DFT results

Fe5Ga [Cmmm, No. 65]
functional: OFR2
remark: doubtful: it includes the strain energy of another functional's geometry
enthalpy of formation: -0.1 eV/atom

ordered Mg0.25Cd0.5Zn0.25O [Cm, No. 8]
functional: LDA
remark: doubtful: it includes the strain energy of another functional's geometry
enthalpy of formation: -1.7 eV/atom

NaCdSbS3 [C2/c]
functional: SOGGA
enthalpy of formation: -0.6 eV/atom

RbNaCuAs [Ama2, No. 40]
functional: LDA
remark: doubtful: it includes the strain energy of another functional's geometry
enthalpy of formation: -0.3 eV/atom

Ca4SnP [P4/mmm, No. 123]
functional: r2SCAN+SOC
remark: doubtful: it includes the strain energy of another functional's geometry
enthalpy of formation: -0.9 eV/atom

Al2MoO6 [P42/mnm, No. 136]
functional: HSE06
enthalpy of formation: -2.6 eV/atom

InFe2Co9N3 [P-3m1, No. 164]
functional: N12
remark: doubtful: it includes the strain energy of another functional's geometry
enthalpy of formation: 0.0 eV/atom

Ag7Au2Cu6 [R3]
functional: BLYP
remark: doubtful: it includes the strain energy of another functional's geometry
enthalpy of formation: 0.2 eV/atom